Simulation summary

1. Na4OBr2 (space group I4/mmm), (001) surface, 21.8 Å film: HSE06@PBE EA 1.7 eV
2. Mg3Cd3S3TeSe2 (space group P31m): PBE me* 0.16 m₀
3. NaLiTaNbO6 (space group R3), neutral Nb vacancy, 40-atom cell: PBE mean outward relaxation of the nearest neighbours around the defect 0.222 Å, greatest distance moved by any host atom 0.539 Å
4. Ga3AlO6 (space group R3): AM05 E_f -2.1 eV/atom